{"compound": "proustite silver orthothioarsenite", "method": "HSE06@PBE", "calculated E_gap [eV]": 1.67, "measured": "band gap 2.0 eV (approximate)"}